Calculated properties

When a surface Si atom (bonded to 3 Si, and to N of the adsorbate; 0.3 Å below the adsorbate-free surface's top heavy atom) beside reacted SiH(NMe2)3 (split into C4H13N2Si (on Si) and C2H6N (on Si)) on clean Si(100)-p(2×2) with buckled dimers (coverage = 0.85/nm2) is calculated with PBEsol ΔSCF on r2SCAN+rVV10 geometries (remark: its lab check passed, but had no case like this; other products may be lower), the core-level Si 2p3/2 binding energy (from the vacuum level of the adsorbate-free surface, calibrated to one measured line) is 104.81 eV and the core-level Si 2p3/2 binding-energy shift (relative to the substrate's own line) is 0.47 eV.
We ran PBEsol ΔSCF on r2SCAN+rVV10 geometries on a surface Si atom (bonded to 4 O, and to N of the adsorbate; 1.4 Å below the adsorbate-free surface's top heavy atom) beside intact adsorbed SiMe3(NEt2) on dehydrated amorphous SiO₂ with strained, exposed Si sites and 1.4 free OH/nm² (coverage = 0.69/nm2) (remark: its lab check passed, but had no case like this; one small patch, and a learned potential made the glass; the surface is metastable, as it has a lower form) and found that its core-level Si 2p3/2 binding energy (from the vacuum level of the adsorbate-free surface, calibrated to one measured line) is 108.84 eV and its core-level Si 2p3/2 binding-energy shift (relative to the substrate's own line) is 0.27 eV.
When a surface Si atom (bonded to 3 Co and 2 Si, and to In of the adsorbate; level with the adsorbate-free surface's top heavy atom; one of 2 alike) beside reacted InCl3 (split into Cl2In (on Co and Si) and Cl (on Co and Si)) on CoSi₂(111) without adsorbates, its outer trilayer consisting of one Co plane between two Si planes (coverage = 0.91/nm2) is calculated with RPBE ΔSCF on r2SCAN+rVV10 geometries (remark: its lab check passed, but had no case like this; other products may be lower), the core-level Si 2p3/2 binding energy (from the Fermi level, calibrated to one measured line) is 98.90 eV and the core-level Si 2p3/2 binding-energy shift (relative to the substrate's own line) is -0.59 eV.
When a Si atom (bonded to 3 C and N) of intact adsorbed SiMe3(NMe2) on bare β-Si₃N₄ (0001) surface (coverage = 0.67/nm2) is calculated with HSE06 ΔSCF on r2SCAN+rVV10 geometries (remark: its lab check passed, but had no case like this; the surface is metastable, as it has a lower form; at best metastable, as a reacted form is lower), the core-level Si 2p3/2 binding energy (from the vacuum level of the adsorbate-free surface, calibrated to one measured line) is 107.05 eV and the core-level Si 2p3/2 binding-energy shift (relative to the substrate's own line) is 0.23 eV.
We ran PBEsol ΔSCF on r2SCAN+rVV10 geometries on a surface Si atom (bonded to 4 Ni and Si, and to C of the adsorbate; 0.2 Å above the adsorbate-free surface's top heavy atom) beside reacted AlMe2Cl (split into CH3AlCl (on Ni and Si) and CH3 (on Si)) on NiSi(010) (clean surface, Pnma indexing, b = shortest axis) (coverage = 0.89/nm2) (remark: its lab check passed, but had no case like this; the thin slab distorts; the surface is metastable, as it has a lower form; other products may be lower) and found that its core-level Si 2p3/2 binding energy (from the Fermi level, calibrated to one measured line) is 99.44 eV and its core-level Si 2p3/2 binding-energy shift (relative to the substrate's own line) is -0.33 eV.
We ran HSE06 ΔSCF on r2SCAN+rVV10 geometries on a Si atom (bonded to H and 3 Cl, and to O of the surface) of intact adsorbed SiHCl3 on a-Al₂O₃ (7.2 OH/nm²) (coverage = 0.90/nm2) (remark: its lab check passed, but had no case like this; one small patch, and a learned potential made the glass; the surface is metastable, as it has a lower form; at best metastable, as a reacted form is lower; a bond of the surface opens) and found that its core-level Si 2p3/2 binding energy (from the vacuum level of the adsorbate-free surface, calibrated to one measured line) is 108.15 eV.